Calculated properties

Within r²SCAN+rVV10, the band of the O-H stretch of hydrogen-bonded OH bonded to two Hf (the higher in wavenumber of 2 such; one mode per cell) at the reacting site after the step N-H* + HfCl4 → N-HfCl3* + HCl on aminated monoclinic HfO2(001) with surface densities of 3.8 bridging NH2/nm² and 3.8 bridging OH/nm² (1.1 nm² cell) (remark: such values missed their lab check in r2SCAN+rVV10; the product may have lower forms) is found to have a wave number (harmonic) of 2948 cm⁻¹ and a harmonic freq. (deuterated, H → D) of 2152 cm⁻¹.